With PBEsol, we obtain for the (001) surface of MgTa2O6 [P42/mnm] (9.2 Å film) a valence band maximum below the vacuum level of 7.6 eV.
Calculations on the (001) face of CrB-type ScSi (5.5 Å film) with PBE yield a D(E) averaged from about 0.2 eV below to about 0.2 eV above EF of 1.063 states/eV per atom.
Calculations on cubic CsSnBr3 [Pm-3m] with PET-OMat-S+D3(BJ) (machine-learned potential) yield an atomic volume of 39 Å^3/atom.
Calculations on KMgZn3AsO3 [Amm2, orthorhombic] with SevenNet-0 (machine-learned potential) yield a Voigt–Reuss–Hill shear modulus of 23.21 GPa, a VRH Young's modulus of 61.53 GPa and a highest Γ-point phonon frequency of the simulation cell of 552.3 cm-1.
With r2SCAN, we obtain for NbTiO4 [Cm, monoclinic] (remark: doubtful) a D(E) averaged from about 0.4 eV below to about 0.4 eV above EF of 0.369 states/eV per atom.
With r2SCAN, we obtain for the (0001) face of D019 Mg3Sn (10.3 Å film) a specific surface energy of 0.5 J m-2.
Calculations on a Sb_Se center in ordered SnS1.5Se0.5 [Ima2, orthorhombic] (1 in 4) with PET-OMat-S (machine-learned potential) yield a substitution energy of 1.5 eV.
Calculations on a (010) film of TiAl2 (about 12 Å thick, with Co for the outermost Al) with PBEsol yield a D(E) averaged from about 0.2 eV below to about 0.2 eV above EF of 0.957 states/eV per atom.